We ran r2SCAN+rVV10 on adsorbed NF3 on fluorinated bixbyite-phase Y2O3(111) with a bridging F density of 3.1 nm⁻² (molecular adsorption, coverage 0.52 nm⁻²) (remark: not checked against measurements; at best metastable, as a reacted form is lower in r2SCAN+rVV10) and found that its adsorption energy E_ads (negative = exothermic) is -0.47 eV.

We ran rev-vdW-DF2 on (CH3)3CN-precovered Mo(321) (3.0 (CH3)3CN per nm²) with adsorbed SiH4 (lateral cell area: 1.67 nm²) (remark: this method missed its lab check on clean surfaces; the layer rearranges into a higher form than its reference, and a lower one may exist; an adsorbed state may be short-lived; it may split as it lands; the layer has a lower arrangement that the search missed; the search may have missed a lower arrangement of the layer) and found that its E_ads (negative if bound) is -1.04 eV.

When SiH3N(CH3)2* on Si-terminated tetragonal MoSi2(112) with Mo* preadsorbed at 19.4 nm⁻² (lateral cell area: 1.24 nm²) is calculated with rev-vdW-DF2 (remark: this method missed its lab check on clean surfaces; the surface itself rearranges; the layer rearranges into a lower form than its reference; an adsorbed state may be short-lived; it may split as it lands), the E_ads (negative if bound) is -3.75 eV.

We ran r2SCAN+rVV10 on EtOH adsorbed on bare β-Si3N4(10-10) (coverage 0.76 per nm², intact) (remark: not checked against measurements; a bond of the surface opens) and found that its adsorption energy E_ads (negative = exothermic) is -2.09 eV.